Calculated properties

| Compound | Case | Method | Remark | Standard Gibbs energy change (ΔG°, 25 °C) [kJ/mol] |
|---|---|---|---|---|
| the aqueous conversion of [Fe(C2H4O7P2)(H2O)4]²⁻ (octahedral, quintet, ligand bound by 2 phosphoryl O, protonated at alcohol O) to [Fe(C2H5O7P2)(OH)(H2O)2]²⁻ (trigonal bipyramidal, quintet, ligand bound by 2 phosphoryl O, protonated at alcohol O and phosphoryl O) | balanced by liquid water; ligand, in any protonation state: 1-hydroxyethane-1,1-diphosphonate | PBE0-D3(BJ)/SMD//B3LYP-D4 with no outer waters | not checked against measurements | 3.5 |
| aqueous conversion of [SiO(C6H4O2)(OH)2]²⁻ (tetrahedral, singlet, ligand bound by 1 phenolic O) to [Si(C6H4O2)(OH)4]²⁻ (trigonal bipyramidal, singlet, ligand bound by 1 phenolic O) | balanced by liquid water; ligand, in any protonation state: catecholate | LC-ωPBE-D3(BJ)/SMD//B3LYP-D4 with no outer waters | not checked against measurements | 12.9 |
| the aqueous conversion of [Zn(S2O3)(H2O)5] (octahedral, singlet, ligand bound by 1 S) to [Zn(S2O3)(H2O)4] (trigonal bipyramidal, singlet, ligand bound by 1 S) | balanced by liquid water; ligand, in any protonation state: thiosulfate | LC-ωPBE-D3(BJ)/SMD//B3LYP-D4 with no outer waters | not checked against measurements | -4.8 |
| the aqueous conversion of [SiF4(H2O)2] (octahedral, singlet) to [SiF4(H2O)] (trigonal bipyramidal, singlet) | balanced by liquid water | ωB97M-V/SMD//B3LYP-D4 with no outer waters | not checked against measurements | 9.5 |
| aqueous conversion of [NbO2(OH)3]²⁻ (distorted trigonal bipyramidal, singlet) to [NbO(OH)5]²⁻ (octahedral, singlet) | atom balance closed with H2O(liq) | r2SCAN-D4/SMD//B3LYP-D4 with no outer waters | not checked against measurements | 5.7 |
| aqueous conversion of [Ce(C3H3O4)(H2O)7]²⁺ (capped square antiprismatic, doublet, ligand bound by 2 carboxyl O, protonated at carboxyl O) to [Ce(C3H3O4)(H2O)8]²⁺ (tricapped trigonal prismatic, doublet, ligand bound by 1 carboxyl O, protonated at carboxyl O) | balanced by liquid water; ligand, in any protonation state: malonate | ωB97M-V/SMD//B3LYP-D4 with no outer waters | not checked against measurements | 1.5 |
| the aqueous conversion of [In(C2H6O2)(H2O)5]³⁺ (octahedral, singlet, ligand bound by 1 alcohol OH, protonated at alcohol O and coordinated alcohol O) to [In(C2H6O2)(H2O)6]³⁺ (capped octahedral, singlet, ligand bound by 1 alcohol OH, protonated at alcohol O and coordinated alcohol O) | balanced by liquid water; ligand, in any protonation state: ethylene glycol | ωB97M-V/SMD//B3LYP-D4 with 12 explicit outer waters and a learned potential's vibrations | not checked against measurements; unsure by about 10 kJ/mol; a species may have a lower form | 17.0 |
| aqueous conversion of [Ti(C3H6NO2)(OH)3(H2O)] (distorted octahedral, singlet, ligand bound by 1 amine N and 1 carboxyl O) to [Ti(C3H6NO2)(OH)3] (trigonal bipyramidal, singlet, ligand bound by 1 amine N and 1 carboxyl O) | balanced by liquid water; ligand, in any protonation state: L-alaninate | ωB97M-V/SMD//B3LYP-D4 with no outer waters | not checked against measurements | 6.6 |